First-principles data

the study of adsorption in the RPA (on RPBE's orbitals and structures) predicts that the (111) surface of Li3Pd [Fm-3m] has a ΔE_RPA (top − best non-top site) for H adsorption of 0.14 eV.